{"compound": "tetragonal YTiSn", "space_group": "P4/nmm", "system": "at the lattice parameters of YTiGe", "method": "PBEsol", "c-axis resistivity–mean free path product [10⁻¹⁶ Ω m²]": 41.51}
{"compound": "hexagonal TaHf₂N₃", "space_group": "P-6m2", "method": "PBEsol", "c-axis resistivity–mean free path product [10⁻¹⁶ Ω m²]": 20.62}
{"compound": "tetragonal ZrScN₂", "space_group": "P4/mmm", "system": "1/1 superlattice", "method": "PBEsol", "c-axis resistivity–mean free path product [10⁻¹⁶ Ω m²]": 10.86}
{"compound": "tetragonal HfZrTiN₃", "space_group": "I4mm", "method": "r2SCAN", "c-axis resistivity–mean free path product [10⁻¹⁶ Ω m²]": 19.22}
{"compound": "rutile-type IrO₂", "system": "(001) biaxial strain, ε = -2.4%", "method": "PBEsol", "c-axis resistivity–mean free path product [10⁻¹⁶ Ω m²]": 14.11, "ΔE vs. the undeformed cell [meV/atom]": 19.14, "mean in-plane stress (negative in compression) [GPa]": -12.79}
{"compound": "hexagonal BaSn₅", "space_group": "P6/mmm", "system": "at the lattice parameters of BaAu₅", "method": "PBEsol", "c-axis resistivity–mean free path product [10⁻¹⁶ Ω m²]": 9.440}
{"compound": "tetragonal HfVNbN₃", "space_group": "I4mm", "method": "r2SCAN", "c-axis resistivity–mean free path product [10⁻¹⁶ Ω m²]": 388.0}
{"compound": "AgAl4", "space_group": "I4/m", "method": "r2SCAN", "c-axis resistivity–mean free path product [10⁻¹⁶ Ω m²]": 6.406}
{"compound": "tetragonal NiCuAl", "space_group": "I4mm", "method": "PBEsol", "c-axis resistivity–mean free path product [10⁻¹⁶ Ω m²]": 7.860}
{"compound": "tetragonal LaRhSi₃", "space_group": "I4mm", "system": "at the lattice parameters of LaRhGe₃", "method": "PBEsol", "c-axis resistivity–mean free path product [10⁻¹⁶ Ω m²]": 19.23}
{"compound": "tetragonal VMoN", "space_group": "I4₁md", "method": "r2SCAN", "c-axis resistivity–mean free path product [10⁻¹⁶ Ω m²]": 15.00}
{"compound": "ζ′-Au₅Sn", "method": "PBEsol", "c-axis resistivity–mean free path product [10⁻¹⁶ Ω m²]": 16.94}
{"compound": "tetragonal CaNi₂Si₂", "space_group": "I4/mmm", "method": "r2SCAN", "c-axis resistivity–mean free path product [10⁻¹⁶ Ω m²]": 11.31}
{"compound": "LaAlGe", "space_group": "I41md", "system": "+3.6% biaxial strain in the (001) plane, other dimensions held", "method": "PBEsol", "c-axis resistivity–mean free path product [10⁻¹⁶ Ω m²]": 93.01, "ΔE vs. the undeformed cell [meV/atom]": 27.75, "mean in-plane stress (negative in compression) [GPa]": 4.840}
{"compound": "L1₁-ordered PtCu", "system": "[0001] axis strained uniaxially by +4.5%", "method": "PBEsol", "c-axis resistivity–mean free path product [10⁻¹⁶ Ω m²]": 11.35, "ΔE vs. the undeformed cell [meV/atom]": 21.74, "uniaxial stress σ (positive in tension) [GPa]": 11.09}
{"compound": "rhombohedral Si₅Sn", "space_group": "R32", "method": "PBEsol", "c-axis resistivity–mean free path product [10⁻¹⁶ Ω m²]": 5.485}